Calculated properties

* (001)-oriented monoclinic HfO<sub>2</sub> after surface hydroxylation (7.6 × 10¹⁴ OH/cm² in bridging sites), Cl atom (in Cl5Si2; bonded to Si; Cl-Si 2.23 Å) of the adsorbed product of the step O-H* + Si2Cl6 → O-Si(SiCl3)Cl2* + HCl (SiCl3 = trichlorosilyl), coverage 0.95 per nm²: r²SCAN ΔSCF on r²SCAN+rVV10 geometries (remark: its lab check passed, but had no case like this; the product may have lower forms) core-level Cl 2p3/2 binding energy (from the vacuum level of the adsorbate-free surface, calibrated to one measured line) 203.19 eV
* bare cubic TaN(100), distorted, Cl atom (bonded to Mo) of intact adsorbed MoCl5, coverage 0.65 per nm²: PBEsol ΔSCF on r²SCAN+rVV10 geometries (remark: its lab check passed, but had no case like this; the thin slab distorts; the surface is metastable, as it has a lower form; may be in another magnetic state; the slab is probably too thin, so it may be 0.4 eV off) core-level Cl 2p3/2 binding energy (from the Fermi level, calibrated to one measured line) 197.49 eV